- Sc4HfPd5 (space group P4/mmm): DFT-PBEsol E_f -0.8 eV atom⁻¹
- MnAl6Si2 (space group P-62m), (10-10) facet, 11.8 Å thick film: DFT-PBEsol workfunction 3.8 eV
- Fr2MoOCl5 (space group I4mm), (100) facet, 14.5 Å thick film: r2SCAN+D3(BJ)-ATM magnetic moment per atom 0.1 Bohr magnetons per atom
- Mn4Co5Ni (space group P4/mmm): DFT-HSE06 (remark: doubtful: the cell isn't fully relaxed) density of states within about 0.4 eV of the Fermi energy 0.489 states/eV per atom, spin polarisation near the Fermi level -54.44 %, maximum local spin moment 3.816 Bohr magnetons
- keutschite (AgCu2AsS4): r2SCAN+D4 theoretical largest eigenvalue gap in the neighborhood of the Fermi level 0.450 eV, theoretical highest occupied to lowest unoccupied eigenvalue gap 0.450 eV
- ordered Hf0.5Ti0.5Se1.5Te0.5 (space group Pm), neutral Se vacancy defect (Vac(Se)) (site 1 of 3), 24-atom simulation cell, with respect to the elemental phases: optB88-vdW (remark: doubtful: it includes the strain energy of another functional's geometry) E_form 3.0 eV
- ordered InSe0.75S0.25 (space group Imm2), neutral In-on-Se antisite (In(Se)) (site 1 of 3), 32-atom simulation cell, with respect to the elemental phases: HSE06+D3(BJ) (remark: doubtful: it includes the strain energy of another functional's geometry) E_form 3.1 eV
- LaZn2In (space group Pmma), substitutional Cd impurity at the In site (Cd(In)), substituted fraction x = 1/8: BEEF-vdW density of states within about 0.4 eV of the Fermi energy 0.527 states/eV per atom
- Cd2GeSe4 (space group I-42m), neutral Se vacancy defect (Vac(Se)), 35-atom simulation cell, with respect to the elemental phases: DFT (LDA) E_form 1.8 eV
- BaMgAu (space group P31m), neutral Mg interstitial (Mg(i)), calculated in a cell of 27 atoms: DFT-HSE06 density of states within about 0.4 eV of the Fermi energy 0.527 states/eV per atom
- Ni2AgSi, (110)-oriented film, slab thickness of about 8 Å, indexed in the ordered cell, Ag atoms nearest the surface replaced with Au: DFT-r2SCAN workfunction 4.8 eV
- TiSn3S6Se2 (space group P3m1), neutral S vacancy (site 4 of 6), 36-atom cell: r2SCAN+D3(BJ) average displacement of first-nearest-neighbor atoms away from the defect site 0.400 angstrom, maximum host-atom displacement 0.415 angstrom
- Cs2NiCl5 (space group I4mm): DFT-HSE06 VRH shear modulus G 4.94 GPa, modulus of elasticity (Hill average) 12.65 GPa, stiffness matrix element C11 14.94 GPa, stiffness matrix element C12 5.79 GPa, stiffness matrix element C13 7.39 GPa, stiffness matrix element C33 15.74 GPa
- Fe4PtPd (space group P2/m): DFT-PBEsol (remark: doubtful) density of states within about 0.4 eV of the Fermi energy 0.974 states/eV per atom
- Co3PtNi2 (space group P3m1): HSEsol theoretical VBM–CBM gap 0.0 eV
- LaGaSe2 (space group Pmn21), neutral H interstitial, 32-atom cell: DFT-r2SCAN maximum host-atom displacement 0.932 angstrom
- ordered In0.8Ga0.2P0.2As0.8 (space group Cm): HISS theoretical Eg (direct) 0.988 eV, directional harmonic mean hole mass ⟨1/mh*⟩⁻¹ 0.140 m_e
- Hf2PtS4Se2 (space group P3m1), substitutional As impurity at the Se site (As(Se)) (next to 3 Hf), 12.5% As doping: rVV10 (remark: doubtful: the moment doesn't fit the electron count, so bands are partly filled on this k-mesh) net spin magnetisation per cell 0.522 Bohr magnetons, maximum local spin moment 0.121 Bohr magnetons
- BaCaGa (space group P4/nmm): vdW-DF3-opt2 density of states within about 0.2 eV of the Fermi energy 1.709 states/eV per atom
- Po (space group R-3m), neutral C at an interstitial site (C(i)), calculated in a cell of 32 atoms: DFT-HSE06 density of states within about 0.4 eV of the Fermi energy 0.496 states/eV per atom
- τ-MnAl (space group P4/mmm): PBEsol+DMFT max. long-lived d moment (PM state) 2.508 Bohr magnetons, largest equal-time local magnetic moment of any d shell 2.928 Bohr magnetons
- NbAu2 (space group P6/mmm), substitutional Pd impurity at the Au site (Pd(Au)), substituted fraction x = 1/18: DFT-HSE06 density of states within about 0.4 eV of the Fermi energy 0.245 states/eV per atom
- NiTa2Se6 (space group C2/m), 2D form, 1-layer: HSE06+D3(BJ) (remark: doubtful: it includes the strain energy of another functional's geometry) E_f -0.6 eV atom⁻¹
- LaYP2 (space group R-3m), (11-20) surface, 10.2 Å film: DFT (LDA) density of states within about 0.2 eV of the Fermi energy 0.339 states/eV per atom
- TlGaO2 (space group Ima2), (010) facet, 8.0 Å thick film: HISS theoretical VBM–CBM gap 3.1 eV
- ScInSe2 (space group R-3m), (11-20) facet, 9.6 Å thick film: DFT-r2SCAN ionization potential 4.2 eV
- ordered PdSe0.5Te0.75S0.75 (space group P1): rVV10 E_f -0.3 eV atom⁻¹
- RhTaO4 (space group P2/c), (001) facet, 5.1 Å thick film: DFT-PBEsol conduction band minimum below the vacuum level 5.6 eV
- Li3Ba2NbN4 (space group C2/c), (001) facet, 4.8 Å thick film: DFT-r2SCAN ionization potential 2.4 eV
- La4PdPS2 (space group P2/m): LAK (remark: doubtful: it includes the strain energy of another functional's geometry) E_f -1.8 eV atom⁻¹
- SnPo (space group F-43m), (110) surface, 10.2 Å film: DFT-PBEsol ionization potential 4.8 eV
- ZnSiO3 (space group Ibam), substitutional Co impurity at the Si site (Co(Si)), substituted fraction x = 1/8: DSH theoretical highest occupied to lowest unoccupied eigenvalue gap 5.782 eV, net spin magnetisation per cell 5 Bohr magnetons, maximum local spin moment 3.633 Bohr magnetons